Computed values

LDA run on In₂Cu₃ScO₆ (C2/m), (010) surface, 4.9-Å-thick slab (remark: doubtful: it includes the strain energy of another functional's geometry) finished: surface energy σ = 1.17 J/m^2
PET-MAD-S 1.6 (machine-learned potential) run on hcp Hf (P63/mmc), (11-20) surface, 8.0 Å film finished: surface energy σ = 2.09 J/m^2
PBE run on zincblende AlAs (F-43m), (110) surface, 16.2-Å-thick slab finished: surface energy σ = 0.71 J/m^2
SCAN run on Li2AgSb (Cmcm), (100) surface, 12.1 Å film (remark: doubtful: it includes the strain energy of another functional's geometry) finished: surface energy σ = 0.42 J/m^2
TPSS run on In₃PAsSb (Imm2), (010) surface, 8.9-Å-thick slab (remark: doubtful: it includes the strain energy of another functional's geometry) finished: surface energy σ = 0.40 J/m^2
vdW-DF-cx run on α-MoSi₂ (I4/mmm), (001) surface, 3.9-Å-thick slab (remark: doubtful: it includes the strain energy of another functional's geometry) finished: surface energy σ = 2.70 J/m^2
LDA run on Ta2O5 (Cmmm), (110) surface, 7.3 Å film finished: surface energy σ = 0.82 J/m^2
PBEsol+D3(BJ) run on Al₅In₂ (C2/m), (100) surface, 13.4-Å-thick slab (remark: doubtful: it includes the strain energy of another functional's geometry) finished: surface energy σ = 1.30 J/m^2
PBE run on HfN (P6₃/mmc), (10-10) surface, 5.5-Å-thick slab finished: surface energy σ = 1.96 J/m^2
MS2 run on 2H-Ag, (0001) surface, 7.1-Å-thick slab (remark: doubtful: it includes the strain energy of another functional's geometry) finished: surface energy σ = 1.06 J/m^2 [experiment: Ag (Fm-3m): mean surface energy 1.14 J/m² (crystal-vapor)]
r²SCAN run on TaAlCSi (R3m), (11-20) surface, 6.1-Å-thick slab finished: surface energy σ = 1.88 J/m^2
WC run on FeB-type HfSi (Pnma), (100) surface, 10.2 Å film (remark: doubtful: it includes the strain energy of another functional's geometry) finished: surface energy σ = 2.67 J/m^2
PBEsol run on Ge₂Sc₂SeTe₄ (Cm), (010) surface, 11.5-Å-thick slab finished: surface energy σ = 0.23 J/m^2
PBE run on V₂B₃ (Cmcm), (001) surface, 8.9-Å-thick slab finished: surface energy σ = 3.64 J/m^2
LDA run on C49 TiSi₂ (Cmcm), (001) surface, 7.2-Å-thick slab (remark: doubtful: it includes the strain energy of another functional's geometry) finished: surface energy σ = 2.00 J/m^2
PBEsol run on PdTiSi₂ (P2₁/m), (010) surface, 3.5-Å-thick slab finished: surface energy σ = 1.57 J/m^2
SevenNet-l3i5+D3(BJ) (machine-learned potential) run on KF (Fm-3m), (001) surface, 13.6 Å film finished: surface energy σ = 0.34 J/m^2
MACE-MPA-0 (machine-learned potential) run on Ni₂Co₃Si₁₀ (C2/m), (100) surface, 11.0-Å-thick slab finished: surface energy σ = 1.61 J/m^2
PW91 run on Hf₂MgO₅ (Cmcm), (010) surface, 10.3-Å-thick slab (remark: doubtful: it includes the strain energy of another functional's geometry) finished: surface energy σ = 1.65 J/m^2
PBE run on Li₄NF (I4₁/a), (001) surface, 7.4-Å-thick slab (remark: doubtful: it includes the strain energy of another functional's geometry) finished: surface energy σ = 0.69 J/m^2
PET-OMAD-S (machine-learned potential) run on ordered W₀.₅Mo₀.₅ (Pmm2), (010) surface, 11.1-Å-thick slab finished: surface energy σ = 3.26 J/m^2
PBEsol run on anatase-type ZrO₂ (I4₁/amd), (001) surface, 13.3-Å-thick slab finished: surface energy σ = 1.22 J/m^2 [experiment: ZrO2 (amorphous): mean surface energy 0.7 J/m² (surface enthalpy, derived from experimental data)]
PBE run on ordered PbS₀.₅Se₀.₅ (R-3m), (11-20) surface, 4.3-Å-thick slab finished: surface energy σ = 0.18 J/m^2
PBEsol run on β-Ga₂O₃, (100) surface, 17.9-Å-thick slab finished: surface energy σ = 0.59 J/m^2
PBE run on Bi₂In₂Ni₃ (C2/m), (110) surface, 11.9-Å-thick slab finished: surface energy σ = 0.82 J/m^2
PET-OMAD-S (machine-learned potential) run on Sc3In2N5 (C2/m), (100) surface, 9.2 Å film finished: surface energy σ = 2.48 J/m^2
revPBE run on AlNb₄Te₈ (F-43m), (001) surface, 5.6-Å-thick slab (remark: doubtful: it includes the strain energy of another functional's geometry) finished: surface energy σ = 0.19 J/m^2
rev-vdW-DF2 run on NbTiGe₂Si₂ (F222), (110) surface, 4.2-Å-thick slab (remark: doubtful: it includes the strain energy of another functional's geometry) finished: surface energy σ = 1.43 J/m^2
PBE run on YRbS₂ (R-3m), (11-20) surface, 8.2-Å-thick slab finished: surface energy σ = 0.54 J/m^2
PET-OMat-S (machine-learned potential) run on ordered Sc₀.₅In₀.₅N (P4/mmm), (110) surface, 9.2-Å-thick slab finished: surface energy σ = 0.86 J/m^2
PBEsol run on SnTiSe₄ (Imma), (110) surface, 5.2-Å-thick slab finished: surface energy σ = 0.31 J/m^2
MACE-MPA-0 (machine-learned potential) run on Ru₂P (Fm-3m), (111) surface, 12.7-Å-thick slab finished: surface energy σ = 1.66 J/m^2